Computed values

dwornikite (NiSO4·H2O) was studied in r2SCAN+D3, where its local spin moment on Ni equals 1.69 Bohr magnetons.
Within DFT (PBEsol), Ni3S4 [Fd-3m] is found to have a local spin moment on Ni of 0.00 Bohr magnetons.
Within DFT (r2SCAN), millerite (NiS) [R3m] is found to have a local spin moment on Ni of 0.64 Bohr magnetons. Measurements on NiS (B8 (NiAs type), P63/mmc) find an ordered moment of 1.5 μB (for Ni, at 0 K).
Within B3LYP, Ni2VGa [Fm-3m] is found to have a local spin moment on Ni of 0.07 Bohr magnetons and a local spin moment on V of 0.41 Bohr magnetons.
CaCu5-type LaNi5 was studied in vdW-DF2, where its local spin moment on Ni equals 0.37 Bohr magnetons.